First-principles data

Q: What does r2SCAN give for Ca2Ni5Si4 (Fmmm, orthorhombic)?
A: The mean Bader atomic volume of calcium is 13.0 Å³, the mean Bader atomic volume of nickel is 15.3 Å³ and the mean Bader atomic volume of silicon is 15.4 Å³.

Task: estimate the r2SCAN+U result for CuSeO4·H2O (P-1, triclinic).
Answer: mean Bader atomic volume of copper 9.5 Å³, mean Bader atomic volume of hydrogen 1.7 Å³, mean Bader atomic volume of selenium 8.1 Å³ and mean Bader atomic volume of oxygen 15.0 Å³

Task: estimate the r2SCAN result for Y11Al2Ge8 (I4/mmm, tetragonal).
Answer: mean Bader atomic volume of yttrium 16.9 Å³, mean Bader atomic volume of aluminum 24.4 Å³ and mean Bader atomic volume of germanium 32.5 Å³

Q: What does r2SCAN+rVV10 give for Rb3YBi2S6 (C2/m, monoclinic)?
A: The mean Bader atomic volume of rubidium is 27.4 Å³, the mean Bader atomic volume of yttrium is 14.8 Å³, the mean Bader atomic volume of bismuth is 22.2 Å³ and the mean Bader atomic volume of sulfur is 32.2 Å³.

Q: What does r2SCAN+rVV10 give for CsRbVS3 (C2/m, monoclinic)?
A: The mean Bader atomic volume of cesium is 38.5 Å³, the mean Bader atomic volume of rubidium is 28.4 Å³, the mean Bader atomic volume of vanadium is 10.4 Å³ and the mean Bader atomic volume of sulfur is 36.0 Å³.

Task: estimate the r2SCAN result for Hf3Pd2AuAl3 (P-62m, hexagonal).
Answer: mean Bader atomic volume of hafnium 14.6 Å³, mean Bader atomic volume of palladium 27.5 Å³, mean Bader atomic volume of gold 31.8 Å³ and mean Bader atomic volume of aluminum 9.4 Å³

Q: What does r2SCAN+rVV10 give for sodium lanthanum disulfide (R-3m, rhombohedral)?
A: The mean Bader atomic volume of sodium is 9.6 Å³, the mean Bader atomic volume of lanthanum is 21.1 Å³ and the mean Bader atomic volume of sulfur is 34.9 Å³.

Task: estimate the r2SCAN result for BiGa2AlO6 (C2/c, monoclinic).
Answer: mean Bader atomic volume of bismuth 17.9 Å³, mean Bader atomic volume of gallium 9.5 Å³, mean Bader atomic volume of aluminum 3.5 Å³ and mean Bader atomic volume of oxygen 15.8 Å³

Task: estimate the r2SCAN result for MgZrSb (I4/mmm, tetragonal).
Answer: mean Bader atomic volume of magnesium 7.4 Å³, mean Bader atomic volume of zirconium 20.6 Å³ and mean Bader atomic volume of antimony 42.5 Å³

Q: What does r2SCAN give for Mg6AlBi (Amm2, orthorhombic)?
A: The mean Bader atomic volume of magnesium is 11.6 Å³, the mean Bader atomic volume of aluminum is 43.6 Å³ and the mean Bader atomic volume of bismuth is 48.7 Å³.

Task: estimate the r2SCAN+rVV10 result for Ba5Bi2P (Pnma, orthorhombic).
Answer: mean Bader atomic volume of barium 33.4 Å³, mean Bader atomic volume of bismuth 58.6 Å³ and mean Bader atomic volume of phosphorus 43.5 Å³

Q: What does r2SCAN give for Ti2PSe (R3m, rhombohedral)?
A: The mean Bader atomic volume of titanium is 10.3 Å³, the mean Bader atomic volume of phosphorus is 21.3 Å³ and the mean Bader atomic volume of selenium is 24.3 Å³.

Q: What does r2SCAN give for Ca6Si3O11(OH)2 (P-1)?
A: The mean Bader atomic volume of calcium is 11.9 Å³, the mean Bader atomic volume of hydrogen is 2.9 Å³, the mean Bader atomic volume of silicon is 2.8 Å³ and the mean Bader atomic volume of oxygen is 16.3 Å³.

Q: What does r2SCAN give for Ti10NiSnSb4 (I422, tetragonal)?
A: The mean Bader atomic volume of titanium is 12.7 Å³, the mean Bader atomic volume of nickel is 19.2 Å³, the mean Bader atomic volume of tin is 25.0 Å³ and the mean Bader atomic volume of antimony is 28.4 Å³.

Q: What does r2SCAN give for Pd2Au5Al (Pbam, orthorhombic)?
A: The mean Bader atomic volume of palladium is 17.1 Å³, the mean Bader atomic volume of gold is 18.1 Å³ and the mean Bader atomic volume of aluminum is 7.0 Å³.

Task: estimate the r2SCAN result for BaAgRu2O8 (C2/m, monoclinic).
Answer: mean Bader atomic volume of silver 16.4 Å³, mean Bader atomic volume of barium 25.6 Å³, mean Bader atomic volume of ruthenium 12.5 Å³ and mean Bader atomic volume of oxygen 16.5 Å³